Simulation summary

Ag<sub>3</sub>SO<sub>4</sub>F in P-43m, no. 215, under 4 GPa pressure by PBEsol+D3(BJ) -> computed smallest direct gap 1.705 eV
Sr<sub>6</sub>Si<sub>2</sub>N in Fm-3m, no. 225 by DFT (PBEsol) -> lowest optical phonon at the zone centre (negative if imaginary) -51.09 cm⁻¹
MoFeCoPb in F-43m, no. 216, lattice parameters set to CrFeCoPb values by PBEsol+SOC -> density of states within about 0.2 eV of the Fermi level 0.899 states/eV per atom, largest spin moment on one atom 1.365 μB, largest orbital moment on one atom, in size 0.061 μB
copper aluminum disulfide in P3m1, no. 156 by LMBJ -> computed band gap 1.77 eV [experiment: CuAlS2 (chalcopyrite, I-42d): band gap = 3.49 eV (300 K, direct, electroreflectance)]
Cs<sub>4</sub>ClBr<sub>3</sub> in Pm-3m, no. 221 by DFT (PBEsol) -> static permittivity 6.3
NbZn<sub>6</sub>Sn in P4/mmm, no. 123 by optB88-vdW -> density of states within about 0.2 eV of the Fermi level 0.417 states/eV per atom
rock-salt zirconium nitride by r²SCAN-L -> density of states within about 0.2 eV of the Fermi level 0.342 states/eV per atom, mean Fermi velocity 9.930 10⁵ m/s
PtPd2Au in P4/mmm by EAM (force field) -> elastic constant C44 63.68 GPa, Poisson's ratio (Hill average) 0.396, longitudinal speed of sound in a polycrystal 4.106 km/s, transverse speed of sound in a polycrystal 1.705 km/s, elastic Debye temperature 231.8 K
H<sub>4</sub>PbNCl<sub>3</sub> in R3, no. 146 by r2SCAN meta-GGA -> lattice constant a 7.530 Å, lattice constant c 10.76 Å, density 3.126 g/cm³, mean distance to the nearest neighbour 1.640 Å, shortest distance from N to its first shell of neighbours 1.023 Å, longest distance from N to its first shell of neighbours 1.032 Å
monoclinic gallium(III) sulfide in Cc, no. 9, (001) in-plane biaxial strain of +2.4%, no out-of-plane cell relaxation by HSE06 hybrid DFT -> computed smallest direct gap 2.886 eV [experiment: unstrained Ga2S3 (Cc): band gap = 3.2 eV]
Ca<sub>6</sub>Bi<sub>3</sub>IBr<sub>2</sub> in C2/m, no. 12 by ωB97X -> computed band gap 4.91 eV
CaPbCdO<sub>2</sub>Cl<sub>2</sub> in Cm, no. 8 by r2SCAN meta-GGA -> mean distance from the Ca site to its 3 nearest neighbours 2.295 Å